Calculated properties

According to GGA-PBEsol, AgCu$_5$ (No. 10) has a computed E$_{gap}$ of 0.00 eV.
At the HSE06 hybrid DFT level, Ba$_3$Ca$_2$Nb$_4$O$_{15}$ (No. 156) (fixed Ba$_3$Sr$_2$Nb$_4$O$_{15}$ cell) (remark: doubtful: the result may have an error that comes from the set-up or the analysis) shows an avg. 1NN shell distance (Ca site) of 2.723 Å.